SrRuO3/t-BaTiO3 (P4mm)/SrRuO3 (001) junction with RuO2-terminated electrodes at zero bias (short circuit), 25 cation planes thick, ending in BaO, cubic perovskite SrRuO3 strained to fit the film, abrupt single-domain model, planes counted from the interface that the polarization points away from by r2SCAN+rVV10 (remark: not checked against measurements) -> layer-projected DOS at the Fermi energy, cation layer 25 0.025 per eV per cation